Simulation summary

According to evGW0, keatite SiO2 has a computed band gap of 9.95 eV. When SiO2 (phase not stated) is measured, the band gap is 9.0 eV (300 K).
At the r2SCAN+U with 0 eV on Mn level, wolframite-type MnMoO4 (P2/c) (u: Mn 0) shows an overpotential of oxygen evolution of 0.52 V, a free energy of the step from OH to O of 1.75 eV and a free energy of adsorbed OH of 0.83 eV.
According to r2SCAN, orthorhombic TiNi2B4 (112) (Immm) (remark: on (112), with the saddle 0.10 eV below the gas) has a barrier to splitting gaseous H2O in r2SCAN of 0.00 eV.
At the RPA, on RPBE's structures level, orthorhombic SmIr2B2 (111) (Fddd) shows an adsorption energy of CO in the RPA of -1.68 eV.
According to r2SCAN, tetragonal Zr6Sn2O (100) (P4/mnc) has a surface energy of 1.60 J/m2.
According to HSE06, Pb2GeTeSe2 (P3m1) has a computed least direct gap of 0.89 eV.
At the r2SCAN level, triclinic Hg8Zn7BeS16 (011) (P1) shows a surface energy of 0.37 J/m2.
According to r2SCAN+rVV10, tetragonal Tm10S19 (P42/n) has a bulk modulus of 98 GPa.